DFT results

When the fourth intermediate in the aqueous cleavage of the Si-N bond of SiF3-NH2 (a cluster model of silicon nitride) by OH⁻ (3 further explicit waters, etchant at 1 mol/L, associative path; at this point: adduct) is calculated with B3LYP-D4/C-PCM, the silicon–nitrogen separation along the bond to the leaving group is 2.008 Å, the length of the new Si-O bond is 1.593 Å and the angle θ between the newly formed bond and the bond to the leaving group (LG) is 92 °.
We ran HSE06 on r2SCAN geometries on heavily doped Ge (Fd-3m) with Ga substituting for 1.85% of the host atoms (8.1×10²⁰ cm⁻³) (neutral dopants in a periodic supercell, undoped r2SCAN lattice parameters, without SOC, CBM taken at L) (remark: this method missed its lab check; the band edge that is followed isn't the host's outermost in this method) and found that its theoretical bandgap shift of the undoped host with the same number of holes and a uniform compensating background is -0.022 eV.
We ran scalar-relativistic ωB97M-V on a pair of neutral Rb and In atoms in vacuum (lowest-energy state found, with respect to the isolated atoms) (remark: not checked against measurements) and found that its two-body interaction energy at 0.3 Å separation is 10742.9 eV, its two-body interaction energy at 0.35 Å separation is 7333.3 eV, its two-body interaction energy at 0.4 Å separation is 5160.3 eV, its two-body interaction energy at 0.45 Å separation is 3638.4 eV, its two-body interaction energy at 0.5 Å separation is 2646.7 eV and its two-body interaction energy at 0.6 Å separation is 1516.0 eV.
We ran r2SCAN+rVV10 on Br/Cu(111) with 4.6 Br atoms nm⁻² adsorbed on the originally clean surface (0.66 nm² supercell) and found that its avg. Bader partial charge prior to modification, surface Cu binding 1 added Br is -0.03 e, its mean Bader charge of surface Cu bonded to 1 added Br, after modification is 0.12 e, its initial mean bond distance to back-bonded Cu neighbors, intact bonds, for surface Cu that takes up 1 added Br is 2.513 Å and its average backbond length to Cu after the modification for surface Cu bound to 1 of the added Br (intact backbonds only) is 2.519 Å.
When a Si vacancy in the core of an undissociated 60° dislocation in Si (Fd-3m, no. 227) (Burgers vector 1/2⟨110⟩, line along ⟨110⟩, glide plane (111), core structure: glide set, with a 5/7 ring and its core atoms paired along the line, one defect per 15.4 Å of line) is calculated with r2SCAN, the distance r from the core center, most stable site, charge state 0 is 2.8 Å and the excess Voronoi cell volume in the defect-free core at its preferred segregation site (charge state 0) is -0.3 %.
We ran scalar-relativistic Hartree-Fock on an isolated neutral Tl–Tl atom pair (lowest-energy state found, with respect to the isolated atoms) (remark: not checked against measurements) and found that its two-body interaction energy at 1 Å separation is 422.0 eV and its two-body interaction energy at 1.1 Å separation is 274.2 eV.
When CH2CN* → CHCN* + H* on the Si-terminated CoSi2(111) surface is calculated with harmonic transition-state theory on optB88-vdW//rev-vdW-DF2 (remark: the same calculation in rev-vdW-DF2 missed its lab check on barriers), the log10 of the forward rate constant in s⁻¹ at 200 °C is 4.9, the log10 of the forward rate constant in s⁻¹ at 300 °C is 6.5, the log10 of the forward rate constant in s⁻¹ at 400 °C is 7.7 and the lg(k_rev/s⁻¹) at 300 °C, site-normalised, unit coverages is 6.8.
When the N_O defect in a-Ga-Zn-O (Ga/Zn = 1/5) (3-fold O site, pre-defect distances 1.82/1.84 Å to Ga and 1.98 Å to Zn) is calculated with HSE06 (remark: a learned potential made the glass; not checked against measurements, and a related check on crystals missed; a single hole may be bound too weakly; one site in one model), the effective U of the defect is 1.10 eV.
When the gas-phase reaction Si(allyl)Me3 → SiMe3 + allyl is calculated with ωB97M(2)//PBE0-D3(BJ) (remark: not checked against measurements), the BDE at 298 K is 327.1 kJ/mol.
When Fd-3m Ge with [Bi_Ge] = 1.4×10²¹ cm⁻³ (3.12% of lattice sites) (neutral dopants in a periodic supercell, undoped r2SCAN lattice parameters, without SOC, CBM taken at L) is calculated with TASK on r2SCAN geometries (remark: not checked against measurements), the host-core-aligned shift of the valence band maximum (VBM) with doping is -0.063 eV, the Bloch spectral weight of the VB edge is 98 %, the Bi character at the top of the valence band is 4.5 %, the E_C(doped) − E_C(undoped) with the host cores aligned is -0.150 eV, the remaining spectral weight at the bottom of the conduction band is 95 % and the Bi share of the CB edge is 3.7 %.
We ran ωB97M-V//ωB97X-D3(BJ) on the gas-phase dissociation SeMe2⁺ → SeMe + CH3⁺ (remark: not checked against measurements) and found that its ΔE of dissociation at 0 K is 4.11 eV.
We ran LDA on layered hexagonal (held flat) GaN with Ca on 8.33% of the cation sites and Ta on 4.17% of the cation sites (stress-free, one quasi-random Ga42Ca4Ta2N48 cell) (remark: not checked against measurements) and found that its relative energy (wurtzite phase = 0) is 362.9 meV per formula unit.
When the initial uptake of MoO2Cl2 after the inhibitor pyridine (100 Pa; a full layer wherever it stays) on clean Mo(110) vs. AlN(0001) with 75% of the top-layer Al atoms capped by NH2 and the other 25% by NH3 (P_prec = 10 Pa) is calculated with transition-state theory on rev-vdW-DF2//r2SCAN+rVV10 (no better than guessing on published processes) (remark: this method missed its lab check on sticking probabilities; first steps on ideal surfaces, not a film's selectivity; the limits are for a further step that takes 1 s or no time; this approach missed its lab check on selectivity; uptake on AlN is rough; uptake on Mo(110) is rough), the lower bound on the base-10 logarithm of the uptake rate on Mo(110) relative to AlN at 250 °C is 1.6, the lower bound on the base-10 logarithm of the uptake rate on Mo(110) relative to AlN at 400 °C is 1.4, the lower bound on the base-10 logarithm of the uptake rate on Mo(110) relative to AlN at 550 °C is 1.4, the upper bound of log_10(r_Mo(110)/r_AlN), r = uptake rate, at 250 °C is 4.7, the upper bound of log_10(r_Mo(110)/r_AlN), r = uptake rate, at 400 °C is 3.9 and the upper bound of log_10(r_Mo(110)/r_AlN), r = uptake rate, at 550 °C is 3.4.
We ran r2SCAN+rVV10 on the reaction C2H3O2* + NH3 → AcOH + NH2* at a full inhibitor layer of acetic acid (bound by AcOH + OH* → C2H3O2* + H2O; 3.4 per nm²) on amorphous SiO2 surface with an OH density of 4.1 nm⁻² (surface cell area 1.45 nm²) (remark: one patch of a glass that a learned potential made; the slab has a lower form) and found that its q_Bader of the reacting Si atom at the transition state is 3.32 e, its q_Bader of the reacting N atom at the transition state is -1.48 e and its q_Bader of the reacting H atom at the transition state is 0.59 e.
When bis(cyclopentadienyl)dihydridomolybdenum adsorbed on a full inhibitor layer of acetic acid (bound by AcOH → C2H3O2* + ½ H2; 5.6 per nm²), less one molecule per cell, on bare TiN(100) (1.78 nm² cell, gas at 10 Pa) is calculated with transition-state theory on r2SCAN+rVV10 (remark: not checked against measurements; with estimated vibrations), the log10 of the fractional coverage of physisorbed or chemisorbed intact molecules in equilibrium with the gas at 250 °C, not counting reactions is -2.4.
We ran scalar-relativistic r2SCAN on a pair of neutral La and Lu atoms in vacuum (lowest electronic state found, interaction energy divided by the bare nuclear Coulomb repulsion) (remark: not checked against measurements; r2SCAN's free La atom has a configuration that isn't the lowest in CCSD(T)) and found that its V(r)/[Z₁Z₂e²/(4πε₀r)] at a separation of 1.8 Å is 0.000282, its V(r)/[Z₁Z₂e²/(4πε₀r)] at a separation of 2 Å is 0.000105, its V(r)/[Z₁Z₂e²/(4πε₀r)] at a separation of 2.2 Å is 6.91e-06, its V(r)/[Z₁Z₂e²/(4πε₀r)] at a separation of 2.4 Å is -4.38e-05 and its V(r)/[Z₁Z₂e²/(4πε₀r)] at a separation of 2.6 Å is -7.39e-05.
We ran PBEsol (partly with r2SCAN force constants) + T-matrix and Boltzmann transport on Fe on Mg's site in MgO (Fm-3m) (charge +1, 5 unpaired electrons, no free-carrier scattering, 1e20 defects/cm³) (remark: the same calculation in r2SCAN missed its lab check on dopants that give free carriers; the defect's scattering is probably a little low; leaves out scattering by the defect's spin or reorientation) and found that its κ_L reduction at room temperature is 17 % and its 1/κ_defective − 1/κ_pristine at room temperature is 3.7 m K/kW.
We ran PBEsol on AlN (wurtzite), Ca content 16.7% and Ta content 8.33% of cation sites (unstressed single-domain crystal, disorder represented by a single Al36Ca8Ta4N48 quasirandom cell) (remark: the same calculation in r2SCAN+rVV10 missed its lab check) and found that its d33 is 12.4 pm/V, its d31 is -4.9 pm/V, its d15 is -5.2 pm/V and its d33,f with in-plane substrate clamping, along c is 7.65 pm/V.
When the lithium lanthanum silicide Li2La2Si3 (Cmcm, no. 63) (at the r2SCAN equilibrium geometry, lattice constants ordered a < c < b) is calculated with HSE06 + Boltzmann transport with a constant mean free path (remark: not checked against measurements), the orbital magnetoresistance with the field perpendicular to the current (three-axis average, field × mean free path = 100 T nm) is 10 %, the orbital magnetoresistance with the field perpendicular to the current (three-axis average, field × mean free path = 1000 T nm) is 250 %, the orbital contribution to the longitudinal magnetoresistance at Bλ = 100 T nm, averaged over x, y and z is 4.6 % and the orbital contribution to the longitudinal magnetoresistance at Bλ = 1000 T nm, averaged over x, y and z is 51 %.
When one H2O molecule in amorphous SiO2 containing one OH for every six silicon atoms (simulated as Si36O75H6) (saddle-point configuration at one amorphous cell's Si12O12 ring bottleneck, nearest atom 2.13 Å from the center in the gas-free matrix, minimum penetrant–matrix distance H–O 1.93 Å) is calculated with r2SCAN+rVV10 (remark: the glass is a bond-switching model; a lower path may be missing), the overall charge on the molecule by Bader partitioning is 0.01 e, the longest intramolecular bond length is 0.970 Å, the displacement of the most displaced atom of the amorphous host is 1.62 Å and the strain energy stored in the glass is 0.56 eV.
When PtCu3 (Pm-3m) is calculated with r2SCAN + SOC + Boltzmann transport (remark: the same calculation in r2SCAN missed its lab check), the electron mean free path λ at 295 K, from the ρλ product and the phonon-limited resistivity is 21.9 nm and the current-weighted electron mean free path at 295 K is 25.4 nm.
We ran rev-vdW-DF2 on the reaction cyclo[CH(SiCl)CHCHCHCH]* → (Cp)* + SiCl* on Si-terminated ZrSi2(021) (axes c < a < b) (remark: this method missed its lab check) and found that its reaction barrier measured from the adsorbed reactant is 0.28 eV.
When hydrogen interstitial in the subsurface region of C54-TiSi2(111) (Si-terminated) (axes a < b < c, 1.5 H atoms/nm², most stable site up to 2.15 Å deep) is calculated with rev-vdW-DF2 (remark: this method missed its lab check on pure metals; the clean surface is partly reconstructed), the absorption energy of H relative to ½ H2(g) (negative = exothermic) is 0.42 eV and the energy relative to adsorbed H is 0.70 eV.
When the reaction Ni* + 2 Cl* + 2 Hhfac(g) → Ni(hfac)2(g) + 2 HCl(g) at the added Ni atom (originally bonded to 4 Cl) on NiCl2(10-14) with one added NiCl2 unit (1.44 nm² cell) is calculated with HSE06-D3(BJ)//r2SCAN+rVV10 (remark: r2SCAN+rVV10 missed its lab check on which materials etch; a structure isn't fully relaxed; another spin state is close in energy), the energy change of the overall reaction per etched atom is 0.99 eV.